cubic RaPdSi [#198] was studied in r²SCAN, where its B0 equals 64 GPa.
Within r²SCAN, hexagonal Ti₂TaPbC₂ [#194] is found to have a B0 of 163 GPa.
tetragonal TiV₅W₃Ag [#129] was studied in PBEsol, where its B0 equals 201 GPa.
orthorhombic Pt₃In₂ [#62] was studied in r²SCAN, where its B0 equals 161 GPa.
Within r²SCAN, Ni2Cr3O12 [P21/c] is found to have a B0 of 49 GPa.
Within r²SCAN, rhombohedral Sr₇Ir₄O₁₅ [#155] is found to have a B0 of 105 GPa.
Within r²SCAN, monoclinic NbFe₁₀Co₁₈Ni₄Cu₂Ga₁₃ [#6] is found to have a B0 of 182 GPa.
triclinic Li₆Zn₆V₅SbO₂₄ [#1] was studied in PBEsol, where its B0 equals 67 GPa.
rhombohedral Sr₃Te₂Br₂ [#166] was studied in r2SCAN+rVV10, where its B0 equals 27 GPa.
Within r²SCAN, LiMg7Sn3VO16 [P2] is found to have a B0 of 136 GPa.
Within r²SCAN, orthorhombic ScTaBC [#63] is found to have a B0 of 214 GPa.
Within r²SCAN, NiGaGe [Cmce] is found to have a B0 of 132 GPa.
Within r²SCAN, LiMgB3C3 [R-3c] is found to have a B0 of 159 GPa.
tetragonal CaN₄ [#141] was studied in PBEsol, where its B0 equals 28 GPa.
monoclinic Ba₃Ge₂N₂ [#11] was studied in r2SCAN+rVV10, where its B0 equals 47 GPa.
rhombohedral Sr₆Nb₇O₂₁ [#148] was studied in r²SCAN, where its B0 equals 194 GPa.
rhombohedral Zr₇C₆ [#148] was studied in r²SCAN, where its B0 equals 196 GPa.
Within r2SCAN+U, MoO3 [P212121] is found to have a B0 of 39 GPa.
orthorhombic Mg₃TeSe₂ [#44] was studied in r2SCAN+rVV10, where its B0 equals 46 GPa.
Within r2SCAN+rVV10, triclinic In₂SCl₄ [#2] is found to have a B0 of 21 GPa.
Within r²SCAN, HfGe [Pnma] is found to have a B0 of 136 GPa.
Within r²SCAN, Cr₂AlB₂ MAB phase is found to have a B0 of 206 GPa.
cubic Rh₂ZnIn [#225] was studied in r2SCAN+rVV10, where its B0 equals 191 GPa.
rhombohedral SrSn₂As₂ [#166] was studied in r2SCAN+rVV10, where its B0 equals 48 GPa.
Li3B2N2 [Immm] was studied in r2SCAN+rVV10, where its B0 equals 129 GPa.
Mg3Co4ZnSnGe3 [P4/nmm] was studied in r²SCAN, where its B0 equals 96 GPa.
Mn2FeAlC [P4/mmm] was studied in r²SCAN, where its B0 equals 136 GPa.
Within r²SCAN, hexagonal Mg₂Ti₃N₂ [#194] is found to have a B0 of 112 GPa.
hexagonal BaNb₃O₆ [#182] was studied in r²SCAN, where its B0 equals 127 GPa.
Within r²SCAN, triclinic LiMg₁₅Al₂Te₁₈ [#2] is found to have a B0 of 28 GPa.
monoclinic Rb₃Mo₂O₈ [#12] was studied in r2SCAN+U, where its B0 equals 25 GPa.
tetragonal Sr₄TiGeV₂O₁₂ [#123] was studied in r2SCAN+U, where its B0 equals 185 GPa.